Simulation summary

Crystal	System	Functional	Average distance between the defect C atom and 2 neighboring O atoms [Å]	net μ_spin [Bohr magnetons]
monoclinic O₂Zr	substitutional Ge on the Zr site next to substitutional C on the O site (GeZr–CO), C1-symmetric defect at the 3-fold O site, q = +4	DFT (r2SCAN)	1.270	0